DFT results

With WC, we obtain for the RhCo(10-10) surface (P63/mmc) (4.5 Å thin film) a magnetic moment of 1.29 μB per atom.
With LAK, we obtain for a nanosheet of MgFeClI2Br a magnetic moment of 0.67 μB per atom.
Calculations on the BaCo2As2(101) surface (I4/mmm) (3.7 Å thin film) with r2SCAN+rVV10 (remark: doubtful) yield a magnetic moment of 0.62 μB per atom.
With PBEsol, we obtain for YMn6Si4Ge2 (P6/mmm) a magnetic moment of 0.82 μB per atom.
With WC, we obtain for Ba2TiVO6 (P4/mmm) (remark: doubtful: the smearing may have much effect on the result) a magnetic moment of 0.09 μB per atom.
Calculations on K2MgMnF6 (C2/m) with HSE03 yield a magnetic moment of 0.50 μB per atom.
With PBE, we obtain for the (11-20) surface of MnCu (R-3m) (5.1 Å film) (remark: not the ground state) a magnetic moment of 1.87 μB per atom.
Calculations on a nanosheet of VSe2 (P-3m1) (2L) with PBE+D3(BJ) yield a magnetic moment of 0.17 μB per atom.
Calculations on the Cs3CoF6(110) surface (Fm-3m) (10.2 Å thin film) with r²SCAN (remark: not the ground state; doubtful: the run may have ended in a false, metastable or unconverged electronic or spin state) yield a magnetic moment of 0.40 μB per atom.
Calculations on a (11-20)-oriented film of CoPd (approximately 8 Å thick, with Cu on the outermost Pd sites) with PBE yield a magnetic moment of 0.99 μB per atom.
Calculations on the Na2CoRuO4(010) surface (C2/m) (7.6 Å thin film) with PBEsol yield a magnetic moment of 0.55 μB per atom.
Calculations on the Fe2GaN(100) surface (P21) (4.1 Å thin film) with PBEsol yield a magnetic moment of 0.98 μB per atom.
Calculations on the orthorhombic CrB(001) surface (4.3 Å thin film) with PBEsol yield a magnetic moment of 0.30 μB per atom.
With AM05, we obtain for CrFeAs (P4/nmm) (remark: doubtful) a magnetic moment of 0.32 μB per atom.
With PBEsol, we obtain for La2RuMnSi2 (P-4m2) a magnetic moment of 0.37 μB per atom.
Calculations on the (100) surface of CeAsS (P4/nmm) (3.9 Å film) with r²SCAN yield a magnetic moment of 0.30 μB per atom.